| Formula | Symmetry | System | Functional | Remark | net spin magnetic moment per cell [Bohr magnetons] | Largest atomic spin magnetic moment [Bohr magnetons] |
|---|---|---|---|---|---|---|
| orthorhombic Cs2P3 | Fmmm, no. 69 | strontium dopant on a cesium site (10-fold site), doped with 25% strontium | PBEsol+D3(BJ) | doubtful: the moment doesn't fit the electron count, so bands are partly filled on this k-mesh | 0.762 | 0.049 |